Simulation summary

Ru2ThB2(111) surface (space group Fddd, No. 70), slab: large by RPBE -> DFT-RPBE adsorption energy E_ads of H -0.71 eV, DFT-RPBE adsorption energy E_ads of N -1.43 eV, difference in energy of adsorption (H minus N) at the GGA-RPBE level 0.71 eV
Sn3Cu2NiLi5(103) surface (space group I-4m2, No. 119) by RPBE -> DFT-RPBE adsorption energy E_ads of H -0.26 eV
alpha-molybdenum disilicide(110) surface, slab: large by RPBE -> DFT-RPBE adsorption energy E_ads of H -0.04 eV, DFT-RPBE adsorption energy E_ads of N -0.82 eV, difference in energy of adsorption (H minus N) at the GGA-RPBE level 0.78 eV
lead(II) oxide(101) surface (space group I4_1/a, No. 88) by RPBE (remark: relaxed again to a c axis 10% longer than its try's) -> DFT-RPBE adsorption energy E_ads of H -0.18 eV
TiFeN2(001) surface (space group P4/nmm, No. 129), slab: large by RPBE (remark: relaxed again into space group P2_1/m) -> DFT-RPBE adsorption energy E_ads of H -0.42 eV, *OH adsorption energy ΔE from RPBE 0.18 eV, relative adsorption energy Ead(H) − Ead(OH) at the RPBE level -0.60 eV
Zn3Co(111) surface (space group Pm-3m, No. 221), slab: large by RPBE (remark: relaxed again to a volume 8% larger than its try's) -> DFT-RPBE adsorption energy E_ads of H -0.18 eV, *CH3 adsorption energy ΔE from RPBE 1.11 eV, relative adsorption energy Ead(H) − Ead(CH3) at the RPBE level -1.29 eV
Zn2CuNiSb(01-11) surface (space group P3m1, No. 156) by RPBE (remark: relaxed again to a volume 9% larger than its try's) -> DFT-RPBE adsorption energy E_ads of H 0.13 eV
ZnCu4Ni(001) surface (space group C2, No. 5) by RPBE (remark: relaxed again to a volume 8% larger than its try's) -> DFT-RPBE adsorption energy E_ads of H -0.12 eV
Pd23RhCs6Te12(001) surface (space group Cm, No. 8) by RPBE (remark: relaxed again to a volume 8% larger than its try's) -> DFT-RPBE adsorption energy E_ads of H -0.02 eV
NiPrGe3(131) surface (space group Cmmm, No. 65) by RPBE -> DFT-RPBE adsorption energy E_ads of H -0.01 eV, *CH3 adsorption energy ΔE from RPBE 0.84 eV, relative adsorption energy Ead(H) − Ead(CH3) at the RPBE level -0.85 eV
ZrScP2 (space group P4/nmm, No. 129), slab: large by RPBE -> DFT-RPBE adsorption energy E_ads of H 0.50 eV, *CO adsorption energy ΔE from RPBE -0.56 eV, relative adsorption energy Ead(H) − Ead(CO) at the RPBE level 1.05 eV
Ga2Ta2ZrC2(0001) surface (space group P6_3/mmc, No. 194), slab: large by RPBE -> DFT-RPBE adsorption energy E_ads of H -0.54 eV
Heusler AlTaCo2(110) surface by RPBE -> DFT-RPBE adsorption energy E_ads of H -0.72 eV, DFT-RPBE adsorption energy E_ads of N -1.57 eV, difference in energy of adsorption (H minus N) at the GGA-RPBE level 0.84 eV
Be4Pt2Pd3(001) surface (space group I4/mmm, No. 139) by RPBE -> DFT-RPBE adsorption energy E_ads of H -0.22 eV, DFT-RPBE adsorption energy E_ads of S -0.82 eV, difference in energy of adsorption (H minus S) at the GGA-RPBE level 0.59 eV
GaRhMg2(0001) surface (space group P6_3/mmc, No. 194), slab: large by RPBE -> DFT-RPBE adsorption energy E_ads of H -0.35 eV, *CH3 adsorption energy ΔE from RPBE 0.91 eV, relative adsorption energy Ead(H) − Ead(CH3) at the RPBE level -1.25 eV
NbCr2O6(110) surface (space group P4_2/mnm, No. 136) by RPBE -> DFT-RPBE adsorption energy E_ads of H -1.09 eV
CoAgSbTe3(001) surface (space group P2_1, No. 4), slab: large by RPBE -> DFT-RPBE adsorption energy E_ads of H 0.19 eV, DFT-RPBE adsorption energy E_ads of Cl -0.13 eV, difference in energy of adsorption (H minus Cl) at the GGA-RPBE level 0.32 eV
Fe7MoAs16(101) surface (space group P2/m, No. 10), slab: large by RPBE -> DFT-RPBE adsorption energy E_ads of H 0.07 eV
RbBa2Pt8 (space group Cm), (001) surface by RPBE -> DFT-RPBE adsorption energy E_ads of H -0.80 eV
Hf3Si3As2Te(101) surface (space group Pnma, No. 62) by RPBE -> DFT-RPBE adsorption energy E_ads of H -0.59 eV, *OH adsorption energy ΔE from RPBE -1.74 eV, relative adsorption energy Ead(H) − Ead(OH) at the RPBE level 1.15 eV
PtGeSi (space group F-43m), (111) surface by RPBE -> DFT-RPBE adsorption energy E_ads of H -0.19 eV, *CO adsorption energy ΔE from RPBE -0.16 eV, relative adsorption energy Ead(H) − Ead(CO) at the RPBE level -0.03 eV
Cu4Ni7Si(120) surface (space group Pmmm, No. 47) by RPBE -> DFT-RPBE adsorption energy E_ads of H -0.58 eV, *OH adsorption energy ΔE from RPBE 0.04 eV, relative adsorption energy Ead(H) − Ead(OH) at the RPBE level -0.62 eV
Pt4Mn(001) surface (space group C2/m, No. 12) by RPBE -> DFT-RPBE adsorption energy E_ads of H -0.24 eV
Tl3Pt16Mg14(001) surface (space group P4/mmm, No. 123) by RPBE -> DFT-RPBE adsorption energy E_ads of H 0.07 eV